{"compound": "ordered In₀.₂₅Al₀.₇₅N", "space_group": "P3m1", "system": "+3% uniaxial strain along [0001], other dimensions held", "method": "PET-MAD-S 1.6 (machine-learned potential)", "energy relative to the unstrained cell [meV/atom]": 11.59, "uniaxial stress, positive in tension [GPa]": 10.47}
{"compound": "GaAl2N3", "space_group": "I4/mmm", "system": "-1.6% biaxial strain in the (001) plane", "method": "PET-OMat-S (machine-learned potential)", "energy relative to the unstrained cell [meV/atom]": 6.083, "mean in-plane stress, positive in tension [GPa]": -7.183}
{"compound": "ordered InAs₀.₂₅P₀.₇₅", "space_group": "Pm3̄m", "system": "+2% uniaxial strain along [110], other dimensions held", "method": "HSE06 hybrid DFT", "energy relative to the unstrained cell [meV/atom]": 3.144, "uniaxial stress, positive in tension [GPa]": 2.380}
{"compound": "cubic MgO₂", "system": "-4.5% biaxial strain in the (001) plane, other dimensions held", "method": "GAM", "energy relative to the unstrained cell [meV/atom]": 44.87, "mean in-plane stress, positive in tension [GPa]": -17.60}
{"compound": "α-Zn2V2O7", "space_group": "C2/c", "system": "+2.25% shear strain between [010] and [100]", "method": "r2SCAN meta-GGA", "energy relative to the unstrained cell [meV/atom]": 0.523, "shear stress [GPa]": 0.566}
{"compound": "1T-HfSe₂", "space_group": "P3̄m1", "system": "+0.8% uniaxial strain along [1-100]", "method": "rev-vdW-DF2", "energy relative to the unstrained cell [meV/atom]": 0.574, "uniaxial stress, positive in tension [GPa]": 0.940}
{"compound": "Ga2NP", "space_group": "R3m", "system": "+1.5% biaxial strain in the (0001) plane", "method": "HSE06 hybrid DFT", "energy relative to the unstrained cell [meV/atom]": 6.493, "mean in-plane stress, positive in tension [GPa]": 3.798}
{"compound": "Al3P2As", "space_group": "I-4m2", "system": "+1% biaxial strain in the (001) plane", "method": "DFT (PBEsol)", "energy relative to the unstrained cell [meV/atom]": 1.541, "mean in-plane stress, positive in tension [GPa]": 1.165}
{"compound": "Y₄Se₃SCl₄", "space_group": "Fmm2", "system": "+2.25% shear strain between [100] and [001]", "method": "rVV10", "energy relative to the unstrained cell [meV/atom]": 0.278, "shear stress [GPa]": 0.142}
{"compound": "WN₂", "space_group": "P6̄m2", "system": "+1.2% biaxial strain in the (10-10) plane", "method": "PET-OMAD-S (machine-learned potential)", "energy relative to the unstrained cell [meV/atom]": 6.592, "mean in-plane stress, positive in tension [GPa]": 9.223}
{"compound": "Cu₂ZnSnSe₄", "space_group": "I4̄2m", "system": "-2.4% uniaxial strain along [110], other dimensions held", "method": "r2SCAN meta-GGA", "energy relative to the unstrained cell [meV/atom]": 4.576, "uniaxial stress, positive in tension [GPa]": -2.699}
{"compound": "zinc-blende HgSe", "space_group": "F-43m", "system": "-2% biaxial strain in the (111) plane", "method": "Stillinger-Weber (force field)", "energy relative to the unstrained cell [meV/atom]": 6.213, "mean in-plane stress, positive in tension [GPa]": -1.797}
{"compound": "YHOSe", "space_group": "P21/m", "system": "-3% biaxial strain in the (001) plane", "method": "OFR2", "energy relative to the unstrained cell [meV/atom]": 13.56, "mean in-plane stress, positive in tension [GPa]": -4.365}
{"compound": "zinc-blende ZnTe", "system": "+2.25% shear strain between [110] and [001]", "method": "PET-OMAD-S (machine-learned potential)", "energy relative to the unstrained cell [meV/atom]": 1.363, "shear stress [GPa]": 0.703}
{"compound": "ordered Rb₀.₇₅K₀.₂₅I", "space_group": "Cmmm", "system": "-3% biaxial strain in the (001) plane, other dimensions held", "method": "r2SCAN meta-GGA", "energy relative to the unstrained cell [meV/atom]": 7.971, "mean in-plane stress, positive in tension [GPa]": -0.941}
{"compound": "half-Heusler YPdSb", "system": "-3.6% biaxial strain in the (001) plane, other dimensions held", "method": "optB86b-vdW", "energy relative to the unstrained cell [meV/atom]": 46.24, "mean in-plane stress, positive in tension [GPa]": -9.556}
{"compound": "ordered ZnSe₀.₂₅S₀.₅Te₀.₂₅", "space_group": "Cm", "system": "+3.6% uniaxial strain along [100]", "method": "Stillinger-Weber (force field)", "energy relative to the unstrained cell [meV/atom]": 8.207, "uniaxial stress, positive in tension [GPa]": 3.226}
{"compound": "HfTiRuPtSb₂", "space_group": "Cc", "system": "+2.4% uniaxial strain along [010], other dimensions held", "method": "r2SCAN+rVV10", "energy relative to the unstrained cell [meV/atom]": 8.655, "uniaxial stress, positive in tension [GPa]": 5.658}
{"compound": "rutile-type SiO₂", "system": "-3% uniaxial strain along [100]", "method": "r2SCAN meta-GGA", "energy relative to the unstrained cell [meV/atom]": 8.229, "uniaxial stress, positive in tension [GPa]": -10.96}
{"compound": "InS", "space_group": "R-3m", "system": "+1.5% shear strain between [11-20] and [0001]", "method": "SevenNet-0+D3(BJ) (machine-learned potential)", "energy relative to the unstrained cell [meV/atom]": 0.153, "shear stress [GPa]": 0.124}
{"compound": "Zr8LiPdAg2", "space_group": "I4/mmm", "system": "+4.5% shear strain between [100] and [001]", "method": "PET-OMat-S (machine-learned potential)", "energy relative to the unstrained cell [meV/atom]": 7.026, "shear stress [GPa]": 2.391}
{"compound": "Ga2Sb", "space_group": "P63/mmc", "system": "+2.4% uniaxial strain along [0001]", "method": "r2SCAN meta-GGA", "remark": "doubtful", "energy relative to the unstrained cell [meV/atom]": 2.450}
{"compound": "zinc-blende AlN", "system": "+1.5% uniaxial strain along [111], other dimensions held", "method": "DFT-LDA", "energy relative to the unstrained cell [meV/atom]": 3.150, "uniaxial stress, positive in tension [GPa]": 6.758}
{"compound": "ScIn₂N₃", "space_group": "P3̄m1", "system": "-1.5% biaxial strain in the (0001) plane", "method": "SOGGA", "energy relative to the unstrained cell [meV/atom]": 7.690, "mean in-plane stress, positive in tension [GPa]": -6.758}
{"compound": "In₂SnS", "space_group": "I4̄2d", "system": "+1.5% biaxial strain in the (001) plane", "method": "SOGGA", "energy relative to the unstrained cell [meV/atom]": 1.843, "mean in-plane stress, positive in tension [GPa]": 0.662}
{"compound": "HPbSeCl", "space_group": "C2/m", "system": "+3% biaxial strain in the (001) plane", "method": "rVV10", "energy relative to the unstrained cell [meV/atom]": 1.803, "mean in-plane stress, positive in tension [GPa]": 0.456}
{"compound": "Cs₂AgBiCl₆ double perovskite", "space_group": "Fm3̄m", "system": "-2.4% biaxial strain in the (001) plane, other dimensions held", "method": "r2SCAN+D3(BJ)-ATM", "energy relative to the unstrained cell [meV/atom]": 8.836, "mean in-plane stress, positive in tension [GPa]": -2.056}
{"compound": "TeSe2", "space_group": "C2", "system": "-3% uniaxial strain along [010]", "method": "rVV10", "remark": "doubtful: it relaxed to a cell whose proportions differ from the given one's by over 8%", "energy relative to the unstrained cell [meV/atom]": 2.186, "uniaxial stress, positive in tension [GPa]": -0.808}
{"compound": "YInAl2N4", "space_group": "I-4", "system": "+1.5% biaxial strain in the (001) plane", "method": "PET-OMAD-S+D3(BJ) (machine-learned potential)", "energy relative to the unstrained cell [meV/atom]": 2.060, "mean in-plane stress, positive in tension [GPa]": 1.564}
{"compound": "HfSSe", "space_group": "P3m1", "system": "-2% biaxial strain in the (0001) plane", "method": "rVV10", "energy relative to the unstrained cell [meV/atom]": 9.201, "mean in-plane stress, positive in tension [GPa]": -3.122}
{"compound": "MgHfN2", "space_group": "R-3m", "system": "-1% uniaxial strain along [0001]", "method": "DFT-LDA", "energy relative to the unstrained cell [meV/atom]": 1.234, "uniaxial stress, positive in tension [GPa]": -3.649}
{"compound": "HfNi₅", "space_group": "Cmmm", "system": "+3% biaxial strain in the (100) plane, other dimensions held", "method": "r2SCAN meta-GGA", "energy relative to the unstrained cell [meV/atom]": 27.49, "mean in-plane stress, positive in tension [GPa]": 11.32}